DFT results

compound; case; method; remark; mean effective coordination number (ECoN) of Ti; average Ti–ligand distance in the first coordination shell [Å]; average Bader effective charge of Ti [e]; average bond vector change in regions remote from the dopants [Å]
freestanding (-111)-oriented monoclinic HfO2 (P21/c) thin film with a thickness of 6 cation layers; bare, doped with 1 Ti for Hf per 44 Å² cell, dopants in the second cation layer; r2SCAN+rVV10; not checked against measurements; 5.7; 2.005; 2.34; 0.00
isolated slab with 6 metal-atom layers built from bulk P42/nmc ZrO2 in the (101) orientation; indexed on a 3.6 × 3.6 × 5.2 Å cell, bare, doped with 1 Ti for Zr per 45 Å² cell, dopants in the outermost cation layer; r2SCAN+rVV10; not checked against measurements; 3.3; 1.843; 2.26; 0.01